First-principles data

Cl-covered Si(001)-2×1, reaction H2(g) + Cl* → H* + HCl(g) (exchange with a surface group; the two bonds swap partners) at a surface Si atom, 2.36 nm² cell by ωB97M-V//r2SCAN+rVV10 with a CCSD(T) cluster correction (remark: not checked against measurements) => adsorption energy before reaction (negative if bound) -0.04 eV, reaction energy (from the separated reactants to the separated products) 0.70 eV, reaction energy (from the separated reactants to the adsorbed products, before desorption) 0.57 eV, desorption energy of the gaseous product 0.13 eV